Calculated properties

r²SCAN+rVV10 gives a wurtzite-phase Al0.67Sc0.33N(0001) layer between two platinum (111) contacts held at the same potential (8 cation planes thick, ordered alloy with zigzag chains of the rarer cation, fcc Pt strained to fit the film, single domain, with 1/3 F added for each outermost cation at its top interface, polarized away from the top interface) (remark: the same calculation in HSE06 missed its lab check; an interface reacted) an electron barrier height for polarization directed away from the interface of 2.07 eV, an n-type Schottky barrier with polarisation pointing towards the interface of 2.20 eV, an E_F − E_V at the interface that the polarisation points away from of 1.29 eV and a hole barrier Φ_h at the interface with positive bound polarization charge of 1.15 eV.
harmonic transition-state theory on rev-vdW-DF2 predicts that the reaction HCOOH* → HCOO* + H* on Ru(10-15) precovered with 1.2 chd per nm² (1.69 nm² cell, chd: 1,3-cyclohexadiene) (remark: this method missed its lab check on clean surfaces' barriers) has a log10(k_f/s⁻¹) at 200 °C of 11.9, a log10(k_f/s⁻¹) at 300 °C of 12.2, a log10(k_f/s⁻¹) at 400 °C of 12.5 and a log10 of the reverse rate constant in s⁻¹ at 300 °C, per site at unit coverages of 0.3.
r²SCAN+rVV10 predicts that the removal of one surface atom as SiF(g) on initially adsorbate-free 4H-SiC(11-20) bearing 7.5 adsorbed HF per nm² (1.07 nm^2 surface supercell) (remark: not checked against measurements; an upper bound) has an E_rem, lowest value among the sites found, any ligands sourced from the surface of 9.42 eV.
rev-vdW-DF2 gives the band of the skeletal bend at CH bonded to two C and Hf (the lower in wavenumber of 2 such; 4 modes per cell) at the reacting site after the step O-H* + HfCp2Cl2 → O-Hf(C5H5)2Cl* + HCl on hydroxylated monoclinic HfO2(-111), with 2.3 terminal OH and 2.3 bridging OH per nm² (1.3 nm² cell) (remark: such values missed their lab check in r2SCAN+rVV10; the product may have lower forms) an intensity-weighted ⟨ν̃_harm⟩ of 600 cm-1.
r²SCAN on HSE06 geometries gives a vacancy–Sr defect pair (V_O–Sr_Zr) in monoclinic O2Zr (charge -1, spin 1/2, on the O site with 3 Zr at a mean 2.09 Å, about C1 symmetry, nucleus: O with 3 Zr at 2.07 to 2.15 Å, 2.15 Å from the atom with the most spin) a local spin population from Voronoi analysis of 0.036 electrons.
LDA predicts that a bilayer of GaSe-type GaInSe2 (Se-In-Ga-Se from the bottom) on ZrSe2 in AbC BccB stacking (sites labeled bottom to top, uppercase for anions and lowercase for cations, strained to the same lattice parameter) (remark: not checked against measurements) has a vacuum-aligned VBM (upper-side vacuum) of -5.511 eV and a conduction band minimum relative to the top vacuum level of -5.098 eV.
r²SCAN+rVV10 gives the reaction Ti(NMe2)4 → Ti(NMe2)3* + NMe2* (dissociative adsorption) on clean AlN(10-10) (periodic surface cell, 0.93 nm²) (remark: not checked against measurements) an adsorption energy of the reactant before it reacts (negative values mean binding) of -4.70 eV and an energy of the product relative to the separated reactants of -4.92 eV.
PBEsol ΔSCF on r²SCAN+rVV10 geometries gives a C atom (in CH3O; bonded to 3 H and O) of the adsorbed product of the step OH* + MeOH → OMe* + H2O on hydroxylated anatase TiO2(001), with 4.7 terminal OH per nm² (coverage 0.78 per nm²) (remark: not checked against measurements; the real surface's full reconstruction is left out; the product may have lower forms) a C 1s XPS chemical shift from C bound to 3 H and one O in gaseous methanol of -0.91 eV.
HSE gives a Mg–Mg defect pair (Mg_B–Mg_B) in zinc-blende BN (charge 0, spin 1, about C2v symmetry, nucleus: B with 4 N at 1.47 to 1.59 Å, 1.47 Å from the atom with the most spin, mean of 2 alike) (remark: probably depends on the cell's size; in a test radical the isotropic part was over 25% off the all-electron value) an A(¹¹B) principal value (smallest in magnitude) of -7.74 MHz, a middle ¹¹B hyperfine tensor eigenvalue (ordered by magnitude) of -10.9 MHz, a ¹¹B principal hyperfine component A_zz (largest in magnitude) of -11.7 MHz and a part of the ¹¹B hyperfine constant a_iso due to core-electron spin polarization of 0.99 MHz.
rev-vdW-DF2 predicts that N2 adsorbed on the Rh(111) surface with 1.9 preadsorbed acetylacetonate ligands per nm² (1.57 nm² cell, acac: acetylacetonate) (remark: this method missed its lab check on clean surfaces; the clean surface's cell may differ in width) has an E_ads − E_ads(clean surface), positive if weaker of -0.04 eV.
r²SCAN+rVV10 predicts that the band of the O-H stretch of weakly hydrogen-bonded OH bonded to Si (the lower in wavenumber of 2 such; 2 modes per cell) at the reacting site before the step O-SiMe3* + Sn(NMe2)4 → O-Sn(NMe2)3* + SiMe3(NMe2) (earlier: SiMe3(NMe2) binds at O-H and loses NMe2 as HNMe2) on Q³ α-cristobalite SiO2(101) surface (4.9 SiOH nm⁻²) (supercell cross-section 1.6 nm²) (remark: such values missed their lab check in r2SCAN+rVV10) has an intensity-weighted ⟨ν̃_harm⟩ of 3696 cm-1 and a harmonic vibrational frequency upon H-to-D isotopic substitution of 2691 cm-1.
rev-vdW-DF2 gives SiH2CH3 on Si-terminated Mo3Si(110) with 17.7 preadsorbed Si atoms per nm² (cell cross-section 1.35 nm^2) (remark: this method missed its lab check on clean surfaces; the search may have missed a lower arrangement of the layer) an E_f [CH4(g)/SiH4(g)/H2(g) reference] of -0.38 eV and an E_ads − E_ads(clean surface), positive if weaker of 0.69 eV.
r²SCAN ΔSCF on HSE06 geometries gives an N atom (bonded to 1 H at 1.01 Å and 2 Si at 1.69 to 1.73 Å; 3.2 Å from the defect's centre; 5.0 Å into the amorphous Si3N4 from the other interface) at an N vacancy (charge 0; spin moment 1 μB; 4.2 Å into the amorphous Si3N4 from the interface) in a stack of Si3N4/Si(111) (remark: atoms' shifts narrowly missed their lab check; one small model of the interface; the mean of any spin-split line; atoms move off their sites) a nitrogen 1s binding energy minus its average over the interior of the amorphous Si3N4 lacking the defect of 0.07 eV.
optB88-vdW//rev-vdW-DF2 predicts that the molybdenum (321) surface with adsorbed MoO2 (cell cross-section 1.11 nm^2) (remark: not checked against measurements; lies above a mixture of thinner and denser layers in rev-vdW-DF2) has an average adsorption energy per adsorbate at a coverage of 6.3 nm⁻² (negative if bound) of -6.90 eV.
RPBE//rev-vdW-DF2 gives the surface reaction HCl(ads) → Cl(ads) + H(ads) on tetragonal WSi2(112) (Si-terminated, N precoverage 7.2 nm⁻²) (cell cross-section 1.24 nm^2) (remark: the saddle has no imaginary mode on a rigid slab; the surface itself rearranges; any barrier to entering the layer is left out) an energy of the activated complex relative to the reactant in the gas phase of 0.25 eV.
HISS gives V_Si near the Si4O5N2/Si(001) interface (in Si, d = 5.1 Å from interface 1, site CN = 4 (Si), E_F − E_V(Si) = 0, referenced to Si) (remark: one site in one model; not checked against measurements) a formation energy, charge state -1 of 4.38 eV and a formation energy, charge state -2 of 5.97 eV.
r²SCAN + T-matrix and Boltzmann transport gives a Co interstitial defect in c-Si (q = +1, 2S = 2, no scattering by free electrons or holes) (remark: this method missed its lab check on dopants that give free carriers; leaves out scattering by the defect's spin or reorientation) a κ_lat(300 K) at a defect concentration of 1×10¹⁷ cm⁻³ of 165 W m-1 K-1, a phonon thermal conductivity at room temperature and a defect density of 1 × 10¹⁸ cm⁻³ of 162 W m-1 K-1, a lattice heat conductivity for 1 × 10¹⁹ defects per cubic centimeter at room temperature of 143 W m-1 K-1, a k_ph (300 K, defect conc. 1e20 cm⁻³) of 90.5 W m-1 K-1 and a phonon heat conductivity for 1 × 10²¹ defects per cubic centimeter at room temperature of 36.5 W m-1 K-1.
HSE gives V_Si near the Si2N2O/Si(001) interface (site with 4 bonded Si neighbours, 3.5 Å into Si from interface 2) (remark: one site in one model; a nearby site is lower; a lower state of another sort isn't counted; includes a wider rearrangement of the stack; its rebonding leaves an atom further out short of a bond; not converged with the cell's size; this method missed its lab check; includes rebonding) an ε_vert(+1→0) − E_V(Si) of 0.80 eV, an E_relax after vertical transition (+1 → 0) of 0.33 eV, an ε_vert(0→+1) − E_V(Si) of 0.11 eV, an E_relax after vertical transition (0 → +1) of 0.36 eV and a ΔQ = (Σ m_i ΔR_i²)^½ between charge states +1 and 0 of 20.9 amu^½ Å.
r²SCAN predicts that a vacancy–Y defect pair (V_O–Y_Zr) in ordered Hf0.5Zr0.5O2 (space group Pc) (ordered phase of the alloy, minimum-energy defect configuration at each q) (remark: not checked against measurements) has a relaxation volume for q = +2, E_F at the VBM of 5.4 Å³ and a relaxation volume ΔV_rel of the +2 charge state, Fermi energy at the conduction band edge of 9.5 Å³.
a mean-field microkinetic model on rev-vdW-DF2 (worse than guessing on published processes) predicts that thermal atomic layer deposition of iridium on Ir(100) from alternating pulses of Ir(hfac)(CO)2 and O3 (doses: 10 Pa for 2 s then 100 Pa for 10 s, with 5 s purges, hfac: hexafluoroacetylacetonate) (remark: this model missed its lab check; the model has no sink for the precursor's carbon, so any that stays limits growth; no growth of Ir, with solid IrO2 favoured; that may be false, as this functional puts deposition too far uphill) has a net growth per cycle (GPC) of Ir at 100 °C of 0.00 atoms/nm², a net growth per cycle (GPC) of Ir at 200 °C of 0.00 atoms/nm² and a net growth per cycle (GPC) of Ir at 300 °C of -0.015 atoms/nm².
HSE06 on r²SCAN geometries predicts that a Zn atom (bonded to 4 O; 3.36 Å from the defect) at an O vacancy (charge +2; the missing O was bonded to 2 In and 1 Zn; nearest metals In at 2.1 Å, Zn at 2.4 Å, In at 3.0 Å, Zn at 3.0 Å and In at 3.2 Å) in a-In-Zn-O (cation ratio In:Zn = 2:1) (remark: such values missed their lab check; a learned potential made the glass; includes a lasting rearrangement of the glass) has a ⁶⁷Zn NMR quadrupolar coupling parameter C_Q of -32.8 MHz.
r²SCAN+rVV10+SOC gives an adatom of Pt on free-standing monolayer 1T-ZrSe2 (remark: depends on the cell's size; such values missed their lab check) a trap level E_t − E_v (2+/0) of -0.50 eV, a trap depth E_c − E_t (2+/0) of 1.19 eV, an ε(+2/0) vs. vacuum of -6.33 eV, a trap level E_t − E_v (-/2-) of 1.04 eV, a trap depth E_c − E_t (-/2-) of -0.35 eV and an ε(-1/-2) vs. vacuum of -4.80 eV.
r²SCAN+rVV10 gives a loss peak (mostly the bend of OH bonded to two Al) in the infrared difference spectrum (after less before, reacting groups only, field normal to the surface, 20 cm-1 line width) of the step O-H* + HfCl4 → O-HfCl3* + HCl on amorphous Al2O3 with 7.2 OH per nm² (1.1 nm² cell) (remark: not checked against measurements; one small patch, and a learned potential made the glass; other bonds also changed, which the equation doesn't show; the product may have lower forms) a decrease in IR intensity per cell (single-line equivalent, matched by peak height) of 20 km/mol.
r²SCAN+rVV10 gives a surface Cu atom (bonded to 9 Cu, and to 2 Co of the adsorbate; level with the adsorbate-free surface's top heavy atom) beside intact adsorbed Co2(CO)8 on bare (111)-oriented copper surface (θ = 1.14 nm⁻²) (remark: at best metastable, as a reacted form is lower) a shortest Cu–Cu bond length of 2.48 Å, a longest Cu–Cu bond length of 2.56 Å and a copper–cobalt bond distance to the adsorbate of 2.65 Å.